Simulation summary

hybrid DFT (HSE06) gives Ba3CaNb2O9 (space group P-3m1) an ion-clamped dielectric constant of 4.17, a refractive index of 2.04, a birefringence δ of 0.041, a below-gap reflectance of 0.117 and an optical polarizability of 27.1 Å³ per formula unit.
r²SCAN+U and HSE06 gives Ca2VO4 (space group P21/c) (remark: has imaginary modes) an ion-clamped dielectric constant of 3.62, a refractive index of 1.90, a birefringence δ of 0.103, a below-gap reflectance of 0.097, an optical polarizability of 10.3 Å³ per formula unit and a maximum polar-mode LO frequency ω_LO of 895 cm-1.
DFT (r2SCAN) gives CuBaSi2P3 (space group P21/m) an ion-clamped dielectric constant of 9.54, an ionic dielectric constant ε_ion of 5.82, a refractive index of 3.09, a birefringence δ of 0.617, a below-gap reflectance of 0.261 and an optical polarizability of 27.0 Å³ per formula unit.
r²SCAN+U and HSE06 gives Rb2NiO2 (space group I4/mmm) an ion-clamped dielectric constant of 2.80, an ionic dielectric constant ε_ion of 3.57, a refractive index of 1.67, a birefringence δ of 0.173, a below-gap reflectance of 0.063 and an optical polarizability of 10.1 Å³ per formula unit.
r²SCAN and PBEsol+U gives CoCu2Sr2O2Se2 (space group I4/mmm) an ion-clamped dielectric constant of 8.00, an ionic dielectric constant ε_ion of 11.1, a refractive index of 2.83, a birefringence δ of 0.032, a below-gap reflectance of 0.228 and an optical polarizability of 25.0 Å³ per formula unit.
DFT (r2SCAN) gives Al2Sc6Ba7O19 (space group P63/mmc) (remark: has imaginary modes) an ion-clamped dielectric constant of 3.93, a refractive index of 1.98, a birefringence δ of 0.015, a below-gap reflectance of 0.108, an optical polarizability of 60.6 Å³ per formula unit and a maximum polar-mode LO frequency ω_LO of 1011 cm-1.
hybrid DFT (HSE06) predicts that InMn2AgTe4 (space group I-42m) has an ion-clamped dielectric constant of 7.11, a refractive index of 2.67, a birefringence δ of 0.004, a below-gap reflectance of 0.207 and an optical polarizability of 41.0 Å³ per formula unit.
DFT (r2SCAN) gives Ba2Cu2ZrS5 (space group C2/m) an ion-clamped dielectric constant of 7.74, an ionic dielectric constant ε_ion of 20.5, a refractive index of 2.78, a birefringence δ of 0.412, a below-gap reflectance of 0.222 and an optical polarizability of 36.9 Å³ per formula unit.